TASK predicts that a (100)-oriented surface of AlBN₂ in P-4m2, #115 (d_slab = 7.0 Å) has an ionization potential (IP) of 5.47 eV.

HSE predicts that a (101)-oriented surface of K₂SCl₄Br₂ in I4/m, #87 (d_slab = 22.7 Å) has an avg. NN distance rNN of 2.550 Å, a film thickness (nucleus to nucleus) of 20.37 Å and a minimum atomic pair distance r_min of 2.238 Å.

optB86b-vdW gives a (100)-oriented surface of D022 WNi₃ (d_slab = 7.1 Å) a D(E) averaged from about 0.2 eV below to about 0.2 eV above EF of 0.721 states/eV per atom.

PET-OMat-S (machine-learned potential) gives a (11-20)-oriented surface of Hf₂InN in R3m, #160 (d_slab = 8.0 Å) a surface energy γ of 1.66 J m-2.

HSE gives the (11-20) surface of VPdS2 in P-6m2 (4.6 Å film) (remark: doubtful: it includes the strain energy of another functional's geometry) a surface energy γ of 1.08 J m-2.

r²SCAN predicts that KBr3 in R-3m has a volume of 47.1 Å³ per atom.

GGA-PBEsol gives a (11-20) film of MgZn3Te4 (about 11 Å thick, with Se for the outermost Te) an avg. NN distance rNN of 2.575 Å, a distance between the outermost atomic planes of 8.921 Å and a minimum distance d_min from a substitution site to any atom in the rest of the slab of 2.376 Å.

MACE-MPA-0 (machine-learned potential) predicts that a neutral Cd vacancy (site 3 of 5) in PbCd5S3Se3 in Cm (36-atom cell, from the pure elements) has an energy of formation of 2.00 eV.

r²SCAN gives KTlSe₃ in Cmc2₁, #36 an enthalpy of formation of -0.63 eV/atom.

GGA-PBEsol gives a neutral oxygen vacancy defect (site 3 of 4) in Gd₂Si₂O₇ in P2₁/c, #14 (supercell size: 44 atoms) an average outward movement of the atoms coordinating the defect site of -0.034 Å and a displacement d_max of the most displaced host atom of 0.625 Å.

HSE gives a (10-11)-oriented surface of RaSb₂O₆ in P-31m, #162 (d_slab = 11.0 Å) an ionization potential (IP) of 7.78 eV.

r2SCAN+rVV10 predicts that neutral antisite thallium on the platinum sublattice (11-fold site) in Pt₅TlP in P4/mmm, #123 (supercell size: 28 atoms) has a D(E) averaged from about 0.4 eV below to about 0.4 eV above EF of 0.320 states/eV per atom.

HSE gives a (110)-oriented slab of BaZn (~11 Å thick, outermost Ba replaced by La) a calculated bandgap energy of 0.00 eV.

rVV10 predicts that the (11-20) surface of Hf4C3 in R-3m (8.2 Å film) has a D(E) averaged from about 0.2 eV below to about 0.2 eV above EF of 0.489 states/eV per atom.

SCAN+rVV10 gives PdSnS in Pca2₁, #29 an electron effective mass of 0.68 m0.

DFT-LDA gives Nb₄CoAg₂ in Cmmm, #65 a D(E) averaged from about 0.4 eV below to about 0.4 eV above EF of 1.072 states/eV per atom.

optPBE-vdW predicts that V₂Al₃ in C2/m, #12 (remark: doubtful: the average over energy may be far from the value at the Fermi level itself, and can even change the other way) has a D(E) averaged from about 0.4 eV below to about 0.4 eV above EF of 0.503 states/eV per atom.

HSE gives Fe4PtPd in F-43m (remark: doubtful) an enthalpy of formation of -0.22 eV/atom.

TPSS predicts that MnFeB₈ in P2/m, #10 has a magnetic moment of 0.05 μB per atom.

vdW-DF gives Sn substituting for Ta in beta-Li3TaO4 in C2/c (1 in 4) (remark: doubtful: it includes the strain energy of another functional's geometry) a substitutional energy of 8.10 eV.

vdW-DF-C09 predicts that a (0001)-oriented surface of Cr₃N₂ in R-3c, #167 (d_slab = 4.7 Å) (remark: doubtful: it includes the strain energy of another functional's geometry) has a surface energy γ of 2.53 J m-2.

PBEsol+DMFT predicts that Ru₃Co in P6₃/mmc, #194 has a maximum PM-phase persistent d-shell moment of 0.189 μB, a largest instantaneous d-shell moment m_inst of 1.572 μB and a quasiparticle mass enhancement 1/Z of 1.280.

r2SCAN+D3(BJ) predicts that ordered Al₀.₂₅Ga₀.₇₅GeSe in Pm, #6 has an electron effective mass of 0.13 m0.

r²SCAN predicts that substitutional gold on the silver site in La₂AgCu₃Al₄ in P-4m2, #115 (1 out of 4) has a substitutional energy of -1.13 eV.